Simulation summary

## RuCuZn2 (C2/m), neutral O interstitial, 36-atom cell, from the pure elements
r2SCAN+rVV10 results
remark: doubtful: it includes the strain energy of another functional's geometry
defect formation energy: -0.61 eV